Computed values

Compound  Space group  Case  Theory  Remark  κph at T = 200 K [W m-1 K-1]  κph at T = 400 K [W m-1 K-1]  κph at T = 600 K [W m-1 K-1]
3C-SiC  F-43m  H on C's site, charge +1, H relaxed off the site, like an interstitial beside a vacancy, no free-carrier scattering, 1e20 defects/cm³  HSE06 (partly with r²SCAN force constants) + T-matrix and Boltzmann transport  the same calculation in r2SCAN missed its lab check on dopants that give free carriers; the defect's scattering is probably a little low; may not be converged in the phonon mesh; from a small supercell, whose images affect the defect strongly  242  153  115